Calculated properties

crystal  space group  case  functional  calculated band gap E_g [eV]
CSe  Pnma, no. 62  pressure: 1 GPa  rVV10  1.61